Computed values

Crystal & Case & Theory & Remark & ⁶⁷Zn quadrupole coupling constant (C_Q) [MHz] \\
\hline
In-Zn-O in the amorphous phase (In:Zn at. ratio 1:3) & Zn atom (bonded to 5 O at 2.01 to 2.15 Å) (the higher in coupling of 2 such), pristine structure from quench run 2 & HSE06 on r²SCAN geometries & such values missed their lab check; a learned potential made the glass & 27.1 \\